Task: estimate the HSE06+D3 result for berndtite (tin(IV) sulfide) (space group P-3m1).
Answer: magnetic moment 0.00 μB/atom

Task: estimate the VASP (HSE06 on PBE+U geometries) result for Ca in Al18Ga18N36.
Answer: defect energy level relative to the valence band maximum 1.037 eV, log₁₀ of the hole capture constant cp -6.90 cm³/s, peak temperature in deep level transient spectroscopy 474 K and radiative Cn 0.187 10⁻¹³ cm³/s